Computed values

## GeSi5 (space group P3m1), -2.4% uniaxial strain along [11-20]
DFT (PBEsol) results
ΔE vs. the undeformed cell: 6.196 meV per atom
uniaxial stress (tension positive): -3.802 GPa

## PbTi2SnO6 (space group Amm2), -1.5% uniaxial strain along [100]
SevenNet-l3i5 (machine-learned potential) results
ΔE vs. the undeformed cell: 0.925 meV per atom
uniaxial stress (tension positive): -1.360 GPa

## Sc$_4$CoAg$_3$ (space group P4/mmm, No. 123), under uniaxial strain of +3.6% in the [001] direction
DFT (PBEsol) results
ΔE vs. the undeformed cell: 3.480 meV per atom
uniaxial stress (tension positive): 1.855 GPa

## ordered In$_{0.875}$Ga$_{0.125}$P$_{0.625}$Sb$_{0.375}$ (space group R3m, No. 160), +0.75% equibiaxial strain in (0001)
DFT (PBEsol) results
ΔE vs. the undeformed cell: 1.107 meV per atom
average in-plane normal stress (+ tensile, − compressive): 0.844 GPa

## CsSrH$_3$ (space group Pm-3m, No. 221), under uniaxial strain of -1% in the [001] direction
PET-OMat-S (machine-learned potential) results
ΔE vs. the undeformed cell: 0.300 meV per atom
uniaxial stress (tension positive): -0.427 GPa

## BaF$_2$ (barium fluoride) (space group P4/nmm, No. 129), -1.5% strain along [110], no Poisson relaxation
PET-OMat-S (machine-learned potential) results
ΔE vs. the undeformed cell: 0.765 meV per atom
uniaxial stress (tension positive): -0.894 GPa

## Pb2ZrTiO6 (space group Pmm2), +1.5% biaxial strain in the (001) plane, other dimensions held
MACE-MPA-0 (machine-learned potential) results
remark: doubtful: it relaxed to a cell whose proportions differ from the given one's by over 8%
ΔE vs. the undeformed cell: 5.081 meV per atom
average in-plane normal stress (+ tensile, − compressive): 3.575 GPa

## ordered InAs$_{0.5}$P$_{0.5}$ (space group P4/mmm, No. 123), under +0.75% shear between [001] and [110]
rVV10 results
remark: doubtful: the k-mesh, or the interpolation on it, may be too coarse
ΔE vs. the undeformed cell: 0.081 meV per atom
τ$_{shear}$: 0.162 GPa

## ZrSnPtSe$_6$ (space group P3m1, No. 156), +3% biaxial strain in (0001), no Poisson relaxation
r2SCAN+D3(BJ) results
ΔE vs. the undeformed cell: 21.31 meV per atom
average in-plane normal stress (+ tensile, − compressive): 4.381 GPa

## WRh2Al (space group P4/mmm), +2% biaxial strain in the (100) plane, other dimensions held
SCAN results
remark: doubtful: the differences between the cells may be largely numerical noise or rounding
ΔE vs. the undeformed cell: 19.02 meV per atom

## CSi$_5$ (space group C222, No. 21), +4.5% biaxial strain in (010), no Poisson relaxation
GFN1-xTB (tight binding) results
ΔE vs. the undeformed cell: 51.28 meV per atom
average in-plane normal stress (+ tensile, − compressive): 9.150 GPa

## CoNi$_3$Ge$_2$ (space group P4mm, No. 99), +0.8% equibiaxial strain in (001)
PET-OMat-S (machine-learned potential) results
ΔE vs. the undeformed cell: 1.245 meV per atom
average in-plane normal stress (+ tensile, − compressive): 1.993 GPa

## NbCo$_2$ (space group P6$_3$/mmc, No. 194), under uniaxial strain of -1.5% in the [0001] direction
MACE-MPA-0 (machine-learned potential) results
ΔE vs. the undeformed cell: 1.518 meV per atom
uniaxial stress (tension positive): -2.540 GPa

## Ti$_3$Si$_5$C$_8$ (space group P3m1, No. 156), -1% equibiaxial strain in (11-20)
MACE-MPA-0 (machine-learned potential) results
ΔE vs. the undeformed cell: 2.169 meV per atom
average in-plane normal stress (+ tensile, − compressive): -3.027 GPa

## wolframite indium tantalate, under +2.25% shear between [100] and [010]
DFT (PBEsol) results
ΔE vs. the undeformed cell: 1.412 meV per atom
τ$_{shear}$: 1.660 GPa

## FeIr$_8$ (space group I4/mmm, No. 139), +2% equibiaxial strain in (001)
DFT (r2SCAN) results
remark: doubtful
ΔE vs. the undeformed cell: 19.18 meV per atom

## TiNiCu$_2$ (space group P2$_1$/m, No. 11), +1% equibiaxial strain in (001)
PET-OMAD-S (machine-learned potential) results
ΔE vs. the undeformed cell: 2.011 meV per atom
average in-plane normal stress (+ tensile, − compressive): 2.606 GPa

## tetragonal CaTiO3 (space group I4/mcm), -4.5% biaxial strain in the (001) plane
DFT (PBEsol) results
ΔE vs. the undeformed cell: 51.13 meV per atom
average in-plane normal stress (+ tensile, − compressive): -17.64 GPa

## HfSiO$_4$ (hafnium silicate) (space group F-43m, No. 216), under uniaxial strain of -1.2% in the [110] direction
DFT (PBEsol) results
ΔE vs. the undeformed cell: 0.654 meV per atom
uniaxial stress (tension positive): -0.778 GPa

## C$_2$H$_{12}$Ga$_2$N$_2$ (space group P2$_1$/c, No. 14), under +0.75% shear between [001] and [010]
PET-OMat-S+D3(BJ) (machine-learned potential) results
ΔE vs. the undeformed cell: 0.030 meV per atom
τ$_{shear}$: 0.083 GPa

## PdS (palladium sulfide) (space group P6$_3$/mmc, No. 194), +2% equibiaxial strain in (0001)
MACE-MPA-0 (machine-learned potential) results
ΔE vs. the undeformed cell: 3.557 meV per atom
average in-plane normal stress (+ tensile, − compressive): 1.941 GPa

## SnSSe (space group P63mc), +3% biaxial strain in the (0001) plane
rev-vdW-DF2 results
ΔE vs. the undeformed cell: 15.93 meV per atom
average in-plane normal stress (+ tensile, − compressive): 3.304 GPa

## In$_7$Pb$_5$ (space group Pmm2, No. 25), +0.75% equibiaxial strain in (001)
r2SCAN+SOC results
remark: doubtful
ΔE vs. the undeformed cell: 0.464 meV per atom

## PbTe (lead telluride) (space group P6$_3$/mmc, No. 194), under uniaxial strain of +1% in the [0001] direction
SCAN results
ΔE vs. the undeformed cell: 0.489 meV per atom
uniaxial stress (tension positive): 0.497 GPa